Simulation summary

formula & case & method & remark & result \\
\hline
C on Si's site near the interface of nitrided SiO2 on the polar faces of 4H-SiC & 0.7 Å into the 4H-SiC from interface 1, the Si face, (0001), of 4H-SiC against nitrided SiO2, at a site bonded to 3 C + 1 N & HSE06 hybrid DFT & one site in one model; a metastable level; this method missed its lab check & ε(-1/-2) − E_VBM, a-SiO2 5.67 eV; separation between the amorphous SiO2 conduction-band edge and the -1/-2 trap level, E_C − E_t 1.81 eV \\
N vacancy near the SiO2/GaN interface, polar faces of GaN & in GaN, 5.9 Å from interface 2 (GaN (000-1), N face, against SiO2), 4 Ga neighbours & HSE06 hybrid DFT & one site in one model; this method missed its lab check & ε(0/-1) − E_VBM, a-SiO2 4.10 eV; separation between the amorphous SiO2 conduction-band edge and the 0/-1 trap level, E_C − E_t 3.37 eV \\